[LAK on r2SCAN geometries] low-density non-crystalline InGaZnO4 (mass density 5.53 g/cm³), Zn atom (bonded to 5 O; 3.58 Å from the defect) at an O vacancy holding one H (charge -1; as H on metal; the missing O was bonded to 2 In, 1 Ga and 1 Zn; nearest metals Zn at 1.6 Å, In at 2.0 Å, In at 2.7 Å, Ga at 3.3 Å and Zn at 3.4 Å) (remark: such values missed their lab check; a learned potential made the glass; metals trap two of the electrons, and in HSE06 such forms are almost never as stable as charge +1; includes a lasting rearrangement of the glass): ⁶⁷Zn quadrupolar coupling constant C_Q = 13.9 MHz